Calculated properties

We ran PBEsol on tetragonal NiMnSb [I$\bar{4}$m2] (remark: not the ground state) and found that its magnetic moment is 0.00 μB/atom. In experiments on NiMnSb (C1_b half-Heusler, F-43m), the saturation moment per atom is 1.33 μB.
We ran MACE-MPA-0 (machine-learned potential) on MgCdAl4O8 [F-43m] (remark: without LO-TO splitting) and found that its highest zone-center phonon is 791 cm-1.